Calculated properties

A Ge dopant on a Ga site in LiAgGa2S4 (space group I-42m, tetragonal) (1/8 substitution) was studied in HSE06 (remark: doubtful), where its total spin magnetic moment of the cell equals 0.500 μB and its maximum atom-resolved spin moment equals 0.108 μB.
The neutral Sr vacancy in SrCa2WN4 (space group Pmn21, orthorhombic) (32-atom simulation cell) was studied in r²SCAN, where its total spin magnetic moment of the cell equals 2 μB and its maximum atom-resolved spin moment equals 0.372 μB.